Within r2SCAN meta-GGA, CdCl2-type nickelous iodide (space group R3̄m) is found to have a shear modulus of 11 GPa and a Young's modulus of 26 GPa.

Within r2SCAN meta-GGA, Cu₂ZrSe₃ (space group C2/m) is found to have a computed band gap of 0.56 eV.

ordered In₀.₅Al₀.₅Sb₀.₁₂₅As₀.₈₇₅ (space group P2) was studied in r2SCAN+rVV10, where its magnetic moment equals 0.00 μB per atom.

Within r2SCAN meta-GGA, the (111) surface of FeCu2Al7 (space group P4/mnc) (no spin) is found to have a surface energy of 1.47 J/m².

FeIn₂CrO₆ (space group Ibca) was studied in HSE06 hybrid DFT, where its largest atomic moment equals 4.03 μB, its magnetisation equals 0.00 T and its lead of parallel spins over the best other order equals -17 meV per magnetic atom.

Ba₄Nb₆O₁₃ (space group I4/mmm) was studied in r2SCAN meta-GGA, where its bulk modulus equals 159 GPa.

Within OFR2, B2 HfCo (space group Pm-3m) is found to have a computed band gap of 0.00 eV.

Cs₄HfIn₄SiP₈ (space group I222) was studied in GGA-PBEsol, where its magnetic moment equals 0.00 μB per atom.

Within r2SCAN meta-GGA, the ScAsS₃ (0 0 1) surface (space group Pnma) is found to have a surface energy of 0.06 J/m².

Ba₂TaAs₃ (space group Pnma) was studied in DD-r2SCANH with spin-orbit coupling, where its computed band gap equals 1.03 eV.

the RaAg₂GeS₄ (1 0 0) surface (space group I222) was studied in r2SCAN+rVV10, where its surface energy equals 0.47 J/m².

Ca₂OSe (space group Pmmm) was studied in the study of doping limits (r2SCAN, against HSE06's band edges), where its p-type doping limit above the valence-band top equals -0.57 eV and its n-type doping limit below the conduction-band bottom equals -0.71 eV.